crystal; space group; theory; spin-fluctuation repulsion μ_s
V2Cr2SiB6; Cmmm; LDA; 0.27
hexagonal Sc2HfTi6; P6/mmm; LDA; 0.54